Computed values

TeO3 [Cmcm]; r2SCAN+rVV10; formation energy -0.88 eV per atom; vs expt.: TeO3 (R-3c): formation enthalpy = -348 kJ/mol (298 K)
ZnNbF6 (zinc niobium fluoride) [P-1]; DFT-r2SCAN; formation energy -2.98 eV per atom